First-principles data

We ran HISS on a two-dimensional crystal of Ge$_2$ZrF$_8$ in #12 (3 layers) (remark: doubtful) and found that its conduction-band effective mass is 2.68 mₑ.
We ran DFT (PBEsol) on CaKRbH$_4$ in #107 and found that its conduction-band effective mass is 0.79 mₑ.